HISS predicts that a Si dangling bond (backed by two N and one O) with B in place of the Si near the interface of Si4O5N2 on Si(001) (4.1 angstroms inside the Si4O5N2 (amorphous) from interface 1) (remark: one site in one model; shallow levels aren't counted) has a stable charge across the gap of Si of 0.00 e.
r2SCAN predicts that a near-interface Si DB (three Si back bonds) with extra F in Al2O3/Si(001) (at a depth of 0.9 Å in Si, measured from interface 1 between its upper (001) face and Al2O3) (remark: one site in one model; shallow levels aren't counted; a lower structure may be missing; the passivant also bonds to other atoms) has a stable charge across the gap of Si of 0.00 e.
r2SCAN gives an O vacancy near the interface of HfO2 on Si(001) (2.6 Å into the amorphous HfO2 from interface 2, the lower (001) face of Si against HfO2, at a site bonded to 3 Hf) (remark: one site in one model; shallow levels aren't counted; a lower structure may be missing) a stable charge across the gap of Si of 2 e.
HISS predicts that a Si dangling bond (backed by two Si and one O) with P in place of the Si near the interface of HfO2/SiO2 on Si(001) (at a depth of 0.6 Å in Si, measured from interface 1 between its upper (001) face and SiO2) (remark: one site in one model; shallow levels aren't counted) has a stable charge across the gap of Si of 0.00 e.
r2SCAN predicts that a Si dangling bond (backed by three O) with added F near the interface of SiO2 on Si(001) (model 3) (3.6 angstroms inside the SiO2 (amorphous) from interface 2) (remark: one site in one model; shallow levels aren't counted; a lower structure may be missing) has a stable charge across the gap of Si of 0.00 e.
HISS predicts that a vacant O site near the interface of the Hf0.5Zr0.5O2/SiO2 stack on the (001) face of Si (0.4 Å into the amorphous SiO2 from interface 3, the second interface of SiO2 with Hf0.5Zr0.5O2, at a site bonded to 1 Hf + 1 Si + 1 Zr) (remark: one site in one model; shallow levels aren't counted) has a stable charge across the gap of Si of 0.00 e.
HSE06 predicts that O vacancy close to the Si(001)/Si2N2O interface (d = 0.1 Å into Si from interface 2, 2 bonded Si neighbours) (remark: one site in one model; shallow levels aren't counted) has a stable charge across the gap of Si of 0.00 e.